{"compound": "trigonal ordered SnS0.75Se0.5Te0.75", "space_group": "P3m1", "system": "neutral Sn vacancy defect (Vac_{Sn}) (site 2 of 4), simulation box of 36 atoms", "method": "GAM", "density of states N(E) averaged over approximately EF ± 0.4 eV [states/eV per atom]": 0.193}
{"compound": "Cu2HgSnS2Te2", "space_group": "C2", "system": "neutral Cu interstitial, 32-atom cell", "method": "PBEsol", "density of states N(E) averaged over approximately EF ± 0.4 eV [states/eV per atom]": 0.186}
{"compound": "tetragonal Nb2WCo9", "space_group": "P4/mmm", "system": "Mo-for-Nb substitution (Mo_{Nb}), 1 out of 8", "method": "r2SCAN", "density of states N(E) averaged over approximately EF ± 0.4 eV [states/eV per atom]": 0.780}
{"compound": "Ti6GeSi2", "space_group": "P31m", "system": "Hf substituting for Ti (11-fold site), 1 in 18", "method": "PBEsol", "density of states N(E) averaged over approximately EF ± 0.4 eV [states/eV per atom]": 0.700}
{"compound": "rhombohedral Sr2Ir3Rh", "space_group": "R-3m", "system": "Eu-for-Sr substitution (Eu_{Sr}), 1 out of 8", "method": "HSE06", "density of states N(E) averaged over approximately EF ± 0.4 eV [states/eV per atom]": 0.514, "spin polarisation in the vicinity of the Fermi level [%]": 11.07, "net spin magnetic moment per cell [Bohr magnetons]": 6.824, "largest on-site spin moment [Bohr magnetons]": 6.818}
{"compound": "hexagonal CoNiCu2", "space_group": "P-6m2", "system": "Al-for-Ni substitution (Al_{Ni}), 1 out of 9", "method": "SOGGA", "density of states N(E) averaged over approximately EF ± 0.4 eV [states/eV per atom]": 0.966, "spin polarisation in the vicinity of the Fermi level [%]": -41.94, "net spin magnetic moment per cell [Bohr magnetons]": 14.5, "largest on-site spin moment [Bohr magnetons]": 1.561}
{"compound": "monoclinic ordered Sn0.4375Ge0.125Si0.4375", "space_group": "P2", "method": "r2SCAN", "density of states N(E) averaged over approximately EF ± 0.4 eV [states/eV per atom]": 0.035}
{"compound": "tetragonal Ca2Pt7GaP3", "space_group": "I-4m2", "system": "neutral antisite Ga on the Pt sublattice (Ga_{Pt}) (site 1 of 4), simulation box of 26 atoms", "method": "HSE06", "density of states N(E) averaged over approximately EF ± 0.4 eV [states/eV per atom]": 0.282}
{"compound": "IrCo2Ag", "space_group": "R-3m", "method": "r2SCAN", "density of states N(E) averaged over approximately EF ± 0.4 eV [states/eV per atom]": 0.870, "spin polarisation in the vicinity of the Fermi level [%]": -42.78, "largest on-site spin moment [Bohr magnetons]": 2.006}
{"compound": "orthorhombic La2Zn3GaGe4", "space_group": "C222", "system": "K-for-La substitution (K_{La}), 1 out of 6", "method": "GAM", "density of states N(E) averaged over approximately EF ± 0.4 eV [states/eV per atom]": 0.396}
{"compound": "tetragonal MgIrSn", "space_group": "P4/nmm", "method": "vdW-DF-cx+SOC", "density of states N(E) averaged over approximately EF ± 0.4 eV [states/eV per atom]": 0.383}
{"compound": "rhombohedral Hf2InN", "space_group": "R-3m", "system": "C-for-N substitution (C_{N}), 1 out of 7", "method": "PBEsol", "density of states N(E) averaged over approximately EF ± 0.4 eV [states/eV per atom]": 0.364}
{"compound": "tetragonal TaVCr4Mo2", "space_group": "P-4m2", "method": "r2SCAN", "density of states N(E) averaged over approximately EF ± 0.4 eV [states/eV per atom]": 0.599}
{"compound": "monoclinic ordered Hf0.6Ti0.4C", "space_group": "C2/m", "system": "Ag-for-Ti substitution (Ag_{Ti}), 1 out of 6", "method": "r²SCAN+SOC", "density of states N(E) averaged over approximately EF ± 0.4 eV [states/eV per atom]": 0.226}
{"compound": "rhombohedral Sn5Si2Ge7", "space_group": "R3m", "system": "neutral Sn vacancy defect (Vac_{Sn}) (site 5 of 5), simulation box of 42 atoms", "method": "HSE06", "remark": "doubtful: a label or description may not fit the structure that was computed", "density of states N(E) averaged over approximately EF ± 0.4 eV [states/eV per atom]": 0.164}
{"compound": "orthorhombic Ti3Pd4Al", "space_group": "Pmma", "method": "r2SCAN", "density of states N(E) averaged over approximately EF ± 0.4 eV [states/eV per atom]": 0.784, "spin polarisation in the vicinity of the Fermi level [%]": 23.09, "largest on-site spin moment [Bohr magnetons]": 0.889}